Computed values

Calculations on a Zn atom (neighbours O at 1.94, 2.03 and 2.04 Å; H at 1.69 Å; nearest metal Zn at 2.67 Å; 1.69 Å from the defect) at an O vacancy holding one H (charge +1; as H on metal; the missing O was bonded to 1 In and 3 Zn; nearest metals Zn at 1.8 Å, Zn at 1.8 Å, Zn at 2.0 Å, In at 2.4 Å and Ga at 3.6 Å) in amorphous indium gallium zinc oxide with an atomic ratio of In:Ga:Zn = 1:1:4 with HSE06 on r²SCAN geometries (remark: such values missed their lab check; a learned potential made the glass) yield a quadrupole coupling C_Q of ⁶⁷Zn of -16.5 MHz and a field-gradient asymmetry η of 0.36. With LAK on r²SCAN geometries, we obtain for a Zn atom (bonded to 4 O at 1.90 to 2.03 Å) in amorphous In-Zn oxide (In:Zn = 1:3) (defect-free, quenched sample 6) (remark: such values missed their lab check; a learned potential made the glass) a quadrupole coupling C_Q of ⁶⁷Zn of 26.7 MHz. Calculations on a Zn atom (bonded to 4 O; 3.94 Å from the defect) at an O vacancy (charge +2; the missing O was bonded to 4 Zn; nearest metals Zn at 2.2 Å, Zn at 2.5 Å, Zn at 2.6 Å, Ga at 3.3 Å and Ga at 3.6 Å) in amorphous indium gallium zinc oxide with an atomic ratio of In:Ga:Zn = 1:1:2 with HSE06 on r²SCAN geometries (remark: such values missed their lab check; a learned potential made the glass; the sign means little, as η is near 1) yield a quadrupole coupling C_Q of ⁶⁷Zn of 21.6 MHz. Calculations on a Zn atom (bonded to 4 O; 3.30 Å from the defect) at interstitial H (charge +1; as a hydroxyl; nearest metals Zn at 2.3 Å, Zn at 2.4 Å, Zn at 2.8 Å, Zn at 2.8 Å and Zn at 2.8 Å) in a-InZnO (In:Zn = 1:5) with HSE06 on r²SCAN geometries (remark: such values missed their lab check; a learned potential made the glass) yield a quadrupole coupling C_Q of ⁶⁷Zn of 27.2 MHz. With r2SCAN, we obtain for a Zn atom (bonded to 4 O; 2.84 Å from the defect) at an O vacancy (charge +2; the missing O was bonded to 4 Zn; nearest metals Zn at 2.4 Å, Zn at 2.5 Å, Zn at 2.7 Å, Zn at 2.8 Å and Zn at 3.2 Å) in amorphous Ga-Zn oxide (Ga:Zn = 1:2) (remark: such values missed their lab check; a learned potential made the glass) a quadrupole coupling C_Q of ⁶⁷Zn of 23.3 MHz and a field-gradient asymmetry η of 0.78. With r2SCAN, we obtain for a Zn atom (bonded to 5 O; 2.47 Å from the defect) at interstitial H (charge +1; as a hydroxyl; nearest metals Zn at 2.5 Å, Zn at 2.5 Å, Zn at 2.5 Å, Zn at 2.6 Å and Zn at 2.8 Å) in amorphous indium gallium zinc oxide with an atomic ratio of In:Ga:Zn = 5:1:6 (remark: such values missed their lab check; a learned potential made the glass; includes a lasting rearrangement of the glass) a quadrupole coupling C_Q of ⁶⁷Zn of 16.9 MHz and a field-gradient asymmetry η of 0.25. With r²SCAN with semicore states, we obtain for a Zn atom (bonded to 4 O at 1.91 to 2.03 Å) in amorphous indium gallium zinc oxide with an atomic ratio of In:Ga:Zn = 2:1:3 (defect-free quenched configuration #4) (remark: such values missed their lab check; a learned potential made the glass) a quadrupole coupling C_Q of ⁶⁷Zn of 20.7 MHz. Calculations on a Zn atom (bonded to 3 O; to 4 O without the defect; 2.30 Å from the defect) at interstitial H (charge -1; as a hydroxyl; nearest metals Zn at 2.3 Å, Zn at 2.6 Å, In at 2.7 Å, In at 2.7 Å and In at 3.0 Å) in a-InZnO (In:Zn = 5:1) with r2SCAN (remark: such values missed their lab check; a learned potential made the glass; it may ionize in a larger cell; metals trap two of the electrons, and in HSE06 such forms are almost never as stable as charge +1; includes a lasting rearrangement of the glass) yield a quadrupole coupling C_Q of ⁶⁷Zn of 23.5 MHz and a field-gradient asymmetry η of 0.15. Calculations on a Zn atom (bonded to 4 O; to 6 O without the defect; 2.60 Å from the defect) at an O vacancy (charge 0; the missing O was bonded to 3 Ga and 1 Zn; nearest metals Ga at 1.4 Å, Ga at 1.8 Å, Zn at 2.6 Å, Ga at 2.8 Å and Ga at 3.5 Å) in a-GaZnO (Ga:Zn = 5:1) with HSE06 on r²SCAN geometries (remark: such values missed their lab check; a learned potential made the glass; includes a lasting rearrangement of the glass) yield a quadrupole coupling C_Q of ⁶⁷Zn of 14.0 MHz. With LAK on r²SCAN geometries, we obtain for a Zn atom (bonded to 5 O; to 4 O without the defect; 2.55 Å from the defect) at an O vacancy (charge +2; the missing O was bonded to 4 Zn; nearest metals Zn at 1.8 Å, Zn at 2.1 Å, Zn at 2.4 Å, Zn at 2.5 Å and Ga at 3.0 Å) in amorphous Ga-Zn oxide (Ga:Zn = 1:1) (remark: such values missed their lab check; a learned potential made the glass; the sign means little, as η is near 1) a quadrupole coupling C_Q of ⁶⁷Zn of 17.9 MHz. With LAK on r²SCAN geometries, we obtain for a Zn atom (bonded to 4 O; to 5 O without the defect; 2.74 Å from the defect) at interstitial H (charge -1; as a hydroxyl; nearest metals Ga at 2.3 Å, Zn at 2.4 Å, Zn at 2.7 Å, In at 2.8 Å and Ga at 2.8 Å) in amorphous indium gallium zinc oxide with an atomic ratio of In:Ga:Zn = 1:3:2 (remark: such values missed their lab check; a learned potential made the glass; metals trap two of the electrons, and in HSE06 such forms are almost never as stable as charge +1; includes a lasting rearrangement of the glass) a quadrupole coupling C_Q of ⁶⁷Zn of 19.7 MHz. Calculations on a Zn atom (bonded to 4 O; 3.41 Å from the defect) at an O vacancy with one H 2.9 Å away (charge -1; as H on metal; the missing O was bonded to 1 Ga and 2 Zn; the metals nearest to the vacant site are Ga at 1.5 Å, Zn at 1.7 Å, Zn at 1.8 Å, Zn at 2.7 Å and Ga at 3.3 Å) in amorphous In-Ga-Zn oxide (In:Ga:Zn = 1:3:6) with r2SCAN (remark: such values missed their lab check; a learned potential made the glass; metals trap two of the electrons, and in HSE06 such forms are almost never as stable as charge +1) yield a quadrupole coupling C_Q of ⁶⁷Zn of -22.7 MHz and a field-gradient asymmetry η of 0.71.